orthorhombic ordered Hf0.625Zr0.375 in No. 25
functional: r²SCAN
mean interband ε2 from 800 to 2500 nm: 36